Calculated properties

Crystal; Case; Theory; Remark; Result
the reaction Al(CH3)3I* + Cu* → Al(CH3)2I* + Cu(CH3)* on Al-terminated θ-CuAl2(001); -; harmonic transition-state theory on r2SCAN+rVV10//rev-vdW-DF2; "the same calculation in rev-vdW-DF2 missed its lab check on barriers; the surface itself rearranges; only an estimate, as no saddle converged"; "log10 of the forward rate constant in s⁻¹ at 200 °C, per site at unit coverages 2.9; log10 of the forward rate constant in s⁻¹ at 300 °C, per site at unit coverages 4.7; log10 of the forward rate constant in s⁻¹ at 400 °C, per site at unit coverages 6.0"
amorphous In-Ga-Zn oxide (In:Ga:Zn = 2:2:1); Ga atom (bonded to 4 O at 1.80 to 1.93 Å), defect-free, quenched sample 1; HSE06 on r2SCAN geometries; "such values missed their lab check; a learned potential made the glass"; ⁷¹Ga C_Q 24.6 MHz
monoclinic P21/c Hf0.5Zr0.5O2 with 12.5% cation-site La doping and 3.12% of O sites vacant for charge compensation; σ = 0, single SQS configuration, Hf14Zr14La4O62; hybrid DFT (HSE06); not checked against measurements; "shortest cell edge in the pseudocubic setting 5.216 angstrom; intermediate pseudo-cubic cell parameter 5.244 angstrom; long-axis lattice parameter of the pseudocubic cell 5.368 angstrom"
amorphous InGaZnO4; "Ga atom (bonded to 4 O; 3.19 Å from the defect) at an O vacancy holding one H (charge -1; as H on metal; the missing O was bonded to 3 In and 1 Zn; nearest metals Zn at 1.6 Å, In at 1.9 Å, In at 2.4 Å, In at 2.4 Å and Ga at 3.5 Å)"; DFT (r2SCAN); "such values missed their lab check; a learned potential made the glass; metals trap two of the electrons, and in HSE06 such forms are almost never as stable as charge +1"; "⁷¹Ga C_Q -13.5 MHz; quadrupolar asymmetry 0.73"
the aqueous cleavage of the Si-N bond of Si(NH2)2-NH in the ring Si(NH2)2NH(SiH2NH) (a cluster model of silicon nitride) by H3PO4; 3 further explicit waters, etchant at 1 mol/L, associative path; ωB97M-V/SMD//B3LYP-D4; this method missed its lab check; "electronic energy ΔE of the prereaction complex referenced to the free reactants -71.0 kJ/mol; electronic energy ΔE of the first TS (formation of the silicon-oxygen bond) with the isolated reactants as zero -64.4 kJ/mol; electronic energy ΔE of the first intermediate (an adduct) with the separated reactants as zero -116.9 kJ/mol; Eel(TS2, 2 H transfers) − Eel(separated reactants) -103.4 kJ/mol; electronic energy of the second intermediate (adduct) relative to the isolated reactants -177.2 kJ/mol; electronic energy of the third saddle point (Si-N breaking) relative to the separated-reactant limit -166.2 kJ/mol"
slab model of the monoclinic ZrO2 (-101) surface (P21/c, free-standing, 8 cation layers); replacement of 3 O by 2 N at an areal density of 1 per 35 Å² on each face; PBEsol on r2SCAN+rVV10 geometries; not checked against measurements; "E_surf (mean of both faces, relative to the crystal and free NH3 and H2O at 0 K) 3.17 J/m²; formation energy relative to bulk monoclinic P21/c and gas-phase NH3 and H2O at 0 K 874.6 meV per cation; energy to replace 3 O of the bare film with 2 N, using NH3 and producing H2O (negative if favored) 4.034 eV; absolute vacuum-level difference between the two surfaces 0.00 eV"
clean (110) facet of Mo; "reaction [C4H9S]* + MoCl5 → Cl* + [C4H9S]MoCl4* at a full inhibitor layer of butanethiol (bound by BuSH → C4H9S* + ½ H2; 5.9 per nm²), 1.54 nm² supercell"; rev-vdW-DF2//r2SCAN+rVV10; not checked against measurements; "reaction energy with the products still adsorbed, referenced to the separated reactants -0.64 eV; net reaction energy with reactants and products at infinite separation 0.81 eV"
In–Cs pair (neutral atoms, isolated); lowest-lying state found, measured from the free-atom dissociation limit; scalar-relativistic ωB97M-V; not checked against measurements; "two-body interaction energy at 0.8 Å separation 762.8 eV; two-body interaction energy at 0.9 Å separation 485.4 eV; two-body interaction energy at 1 Å separation 309.8 eV; two-body interaction energy at 1.1 Å separation 201.4 eV; two-body interaction energy at 1.2 Å separation 134.4 eV; two-body interaction energy at 1.3 Å separation 91.93 eV"
Ag6 cluster on Al(111); most stable structure located, not reacted with the substrate; r2SCAN+rVV10; "this method missed its lab check; a larger cell may hold a lower, longer shape"; "energy gain per atom on clustering of isolated adatoms (positive if clustering is favourable) 0.40 eV; detachment energy of one atom to an isolated adatom 0.62 eV; E_f/atom, referenced to the bulk metal 0.37 eV; binding energy per atom relative to free atoms (positive = bound) 2.80 eV; E_frag (4 + 2 atoms, fragments adsorbed) 0.86 eV; E_frag (3 + 3 atoms, fragments adsorbed) 0.79 eV"
Ca–Re pair (neutral atoms, isolated); lowest-lying state found, measured from the free-atom dissociation limit; scalar-relativistic LDA; "not checked against measurements; lacks spin-orbit coupling, which matters here"; "two-body interaction energy at 1.6 Å separation 5.801 eV; two-body interaction energy at 1.8 Å separation 0.902 eV; two-body interaction energy at 2 Å separation -0.892 eV; two-body interaction energy at 2.2 Å separation -1.449 eV; two-body interaction energy at 2.4 Å separation -1.507 eV"
NH(ads) on Cu(111); surface cell area 0.9 nm²; optB88-vdW//rev-vdW-DF2; "the surface itself rearranges; at best metastable in rev-vdW-DF2; may be far too high, as forms that rebuild the surface were set aside"; "average formation energy per adsorbed species at 10.0 per square nanometre, relative to NH3 and H2 in the gas phase 1.15 eV; average formation energy per adsorbed species at 11.1 per square nanometre, relative to NH3 and H2 in the gas phase 1.27 eV"
rhombohedral LaAlO3; silicon replacing aluminum; hybrid DFT (HSE06); "a further charge may be stable; this method missed its lab check"; "upper limit of the stable charge-state range 1 e; lowest value of q among the stable charge states 0.00 e"
SiO2 on pseudomorphic Si0.5Ge0.5(001) with the in-plane lattice constant of Si; Si dangling bond (backed by two Si and one Ge, a model of the Pb1 centre) near the interface, 1.0 Å into the Si0.5Ge0.5 from interface 1, total charge +1, reaction: Si-H + H on an anion → bare Si + H2; HISS; "one path at one site in one model; the reactants have a lower arrangement; the same calculation in HSE06 missed its lab check"; forward activation energy 0.38 eV
N_O + F near the interface of amorphous Al2O3 on amorphous InGaZnO4; within non-crystalline InGaZnO4, 0.2 Å from interface no. 1; TASK; "one site in one model; the glass itself may hold the carrier; includes a wider rearrangement of the stack; the same calculation in HSE06 missed its lab check"; +1/-2 trap level above the valence band edge of amorphous InGaZnO4 1.55 eV
GeH4 adsorbed on amorphous Si3N4 with 4.3 NH2 and 4.3 NH per nm²; intact molecule, surface coverage 0.86 nm^-2; ωB97M-V//r2SCAN+rVV10; "not checked against measurements; one small patch, and a learned potential made the glass; the surface is metastable, as it has a lower form"; adsorbate binding energy Eb (more negative = stronger binding) -0.39 eV
α-Al2O3(0001) hydroxylated to 15.3 bridge-bonded OH per nm²; ordered monolayer of the aminosilane C16H21NSi (O-H* + R-SiMe2(NMe2) → O-SiMe2R* + HNMe2, R = biphenyl-4-yl); optB88-vdW on rev-vdW-DF2 geometries; "not checked against measurements; a small difference, which magnifies errors"; reaction energy per additional molecule as coverage goes from 2.04 to 2.56 nm⁻² (negative if favourable) -0.2 eV